protolysis reaction InF3(g) + (CH3)2NNH2(g) → In(CH3N(CH3)NH)F2(g) + HF(g)
functional: ωB97X-D3(BJ)
length of the newly formed In–N bond in the first product: 2.04 Å
Mayer bond order between the newly bonded In and N atoms in the first product: 1.09
Hirshfeld partial charge on the In atom of the first product: 0.77 e
interatomic distance R(H-F) of the newly created bond in the second product: 0.93 Å
Mayer bond order (MBO) of the newly formed H–F bond in the second product: 0.97